{"formula": "Pd₂Si (dipalladium silicide)", "sg": "P-62m", "case": "0.2 at% Pd above stoichiometry", "xc": "PBEsol + transition-state theory with r2SCAN vibrations", "remark": "the same calculation in r2SCAN missed its lab check on diffusion in compounds; the crystal distorts easily, so it may depend on the cell; a lower path may exist", "in-plane (basal) diffusion activation energy Q of Pd at 300 °C (net atomic transport, not tracer) [eV]": 0.50}
{"formula": "PdSi (palladium monosilicide)", "sg": "Pnma", "case": "0.2 at% Pd above stoichiometry", "xc": "PBEsol + transition-state theory with r2SCAN vibrations", "remark": "the same calculation in r2SCAN missed its lab check on diffusion in compounds; a lower path may exist", "Ea of the net-transport (non-tracer) diffusivity of Pd along a at 300 °C [eV]": 1.54, "log10 of the mass-transport (non-tracer) diffusion coefficient of Pd along the a axis in cm²/s at 100 °C": -26.3, "log10 of the mass-transport (non-tracer) diffusion coefficient of Pd along the a axis in cm²/s at 300 °C": -19.0, "log10 of the mass-transport (non-tracer) diffusion coefficient of Pd along the a axis in cm²/s at 400 °C": -17.0}